Computed values

## amorphous ZrO2 sandwiched between two Pt(111) electrodes, model's 6 O atoms bonded to two Zr and one Pt in the amorphous ZrO2 in a stack
PBEsol on r2SCAN geometries results
remark: atoms' shifts narrowly missed their lab check; one small model of the interface; the shift's zero is unsure by a few tenths of an eV
average initial-state contribution to the O 1s binding-energy shift, measured from the mean line 3 to 5.5 Å into the amorphous ZrO2 from the metal: 0.60 eV
lowest O 1s binding energy shift without final-state screening, with zero at the mean line in amorphous ZrO2 at a distance of 3 to 5.5 Å from the metal: 0.50 eV
maximum initial-state O 1s core-level shift relative to the mean line in amorphous ZrO2 3 to 5.5 Å from the metal: 0.71 eV

## α-cristobalite SiO2(101) surface with 4.9 single silanol groups per nm², Co atom (in CoHO2; bonded to O, and to 2 O of the surface) of the adsorbed product of the step O-Co(C5H5)* + H2O2 → O-Co(OOH)* + CpH (earlier: CoCp2 binds at O-H and loses Cp as CpH), adsorbate coverage of 0.61 per nm²
PBEsol ΔSCF on r2SCAN+rVV10 geometries results
remark: not checked against measurements; the product may have lower forms; less sure, as electrons probably drifted into a level that the hole pulls down; about the mean of a spin-split line; functionals disagree widely; less sure for a transition metal in a compound
Co 2p3/2 chemical shift referenced to Co bonded to 7 C in gaseous cyclopentadienylcobalt dicarbonyl: -0.14 eV